Simulation summary

WRh [Pmma]
functional: PET-OMAD-S (machine-learned potential)
shear modulus (Hill average): 134.1 GPa
Young's modulus (Hill average): 347.9 GPa
Poisson's ratio (Hill average): 0.297
longitudinal speed of sound in a polycrystal: 5.308 km/s
transverse speed of sound in a polycrystal: 2.852 km/s
elastic Debye temperature: 389.4 K

Lu3PtAu2 [P4/mmm]
functional: MACE-MPA-0 (machine-learned potential)
shear modulus (Hill average): 41.96 GPa
Young's modulus (Hill average): 110.2 GPa
elastic constant C11: 162.3 GPa
elastic constant C12: 68.94 GPa
elastic constant C13: 71.42 GPa
elastic constant C33: 140.0 GPa

Y2Co5Sb2 [P4/mmm]
functional: r2SCAN
remark: doubtful
shear modulus (Hill average): 21.02 GPa
Young's modulus (Hill average): 58.17 GPa
elastic constant C11: 138.4 GPa
elastic constant C12: 68.30 GPa
elastic constant C13: 57.82 GPa
elastic constant C33: 111.5 GPa

Ca2MoO4 [I4/mmm]
functional: PET-MAD-S 1.6 (machine-learned potential)
shear modulus (Hill average): 60.53 GPa
Young's modulus (Hill average): 160.4 GPa
elastic constant C11: 302.1 GPa
elastic constant C12: 69.13 GPa
elastic constant C13: 103.0 GPa
elastic constant C33: 226.5 GPa

lutetium trifluoride (LuF3) [P6_3/m]
functional: PBEsol+U
shear modulus (Hill average): 41.62 GPa
Young's modulus (Hill average): 106.8 GPa
elastic constant C11: 112.0 GPa
elastic constant C12: 56.08 GPa
elastic constant C13: 58.29 GPa

L12 Pd3Sn
functional: PET-OMat-S (machine-learned potential)
shear modulus (Hill average): 56.26 GPa
Young's modulus (Hill average): 149.5 GPa
elastic constant C11: 200.2 GPa
elastic constant C12: 118.7 GPa
elastic constant C44: 69.81 GPa
Poisson's ratio (Hill average): 0.329

Sr2AgBi [P4/mmm], started as P4/mmm (form 1)
functional: PET-OMAD-S (machine-learned potential)
shear modulus (Hill average): 13.98 GPa
Young's modulus (Hill average): 36.53 GPa
elastic constant C11: 41.29 GPa
elastic constant C12: 27.29 GPa
elastic constant C13: 22.11 GPa
elastic constant C33: 58.35 GPa

Ir3Rh3Pt2Al8 [C2/m]
functional: PET-MAD-S 1.6 (machine-learned potential)
remark: doubtful: it relaxed to a cell whose proportions differ from the given one's by over 8%
shear modulus (Hill average): 69.71 GPa
Young's modulus (Hill average): 185.2 GPa
energy relative to the Fmm2 order with 57% unlike pairs: -1.803 meV/atom
Poisson's ratio (Hill average): 0.328
longitudinal speed of sound in a polycrystal: 4.906 km/s
transverse speed of sound in a polycrystal: 2.480 km/s

Na2PbI4 [Imma], Imma order with 62% unlike pairs
functional: PET-OMat-S (machine-learned potential)
shear modulus (Hill average): 9.01 GPa
Young's modulus (Hill average): 22.33 GPa
highest zone-centre vibration of the computed cell: 170.2 cm⁻¹
energy relative to the Cmmm order: 59.56 meV/atom
Poisson's ratio (Hill average): 0.239
longitudinal speed of sound in a polycrystal: 2.408 km/s

Pd3Pt2Ni3 [R3m]
functional: PET-OMat-S (machine-learned potential)
shear modulus (Hill average): 70.15 GPa
Young's modulus (Hill average): 187.5 GPa
elastic constant C11: 303.6 GPa
elastic constant C12: 148.0 GPa
elastic constant C13: 125.3 GPa
elastic constant C33: 319.2 GPa

Nb2WCo4Cu [Pmmm]
functional: PET-OMat-S (machine-learned potential)
shear modulus (Hill average): 86.88 GPa
Young's modulus (Hill average): 228.6 GPa
Poisson's ratio (Hill average): 0.316
longitudinal speed of sound in a polycrystal: 5.521 km/s
transverse speed of sound in a polycrystal: 2.866 km/s
elastic Debye temperature: 404.8 K

CeNiCd [P-62m]
functional: MACE-MPA-0 (machine-learned potential)
shear modulus (Hill average): 24.83 GPa
Young's modulus (Hill average): 66.69 GPa
elastic constant C11: 95.03 GPa
elastic constant C12: 53.93 GPa
elastic constant C13: 61.79 GPa
elastic constant C33: 91.62 GPa